First-principles data

Formula	Case	Theory	Remark	net charge on the attacked C by Bader partitioning [e]	q_Bader of the double bond's other C [e]	Bader charge on the N atom of the molecule [e]	AIM charge on the hydrogen atom being transferred [e]
hydrogenated amorphous carbon (a-C:H) with 36% H (modelled as C96H54)	reaction C=C + NH3 → C(NH2)-CH of one molecule with one C=C bond, at one 1.35 Å bond picked for a low transition state and for a low product, with the attacked C bonded to 1 H and 2 C, and the double bond's other C to 1 H and 2 C at angles of 118° and 126° to the bond, with the molecule beside it, before it reacts	r2SCAN+rVV10	the glass is a bond-switching model	-0.16	0.04	-1.20	0.37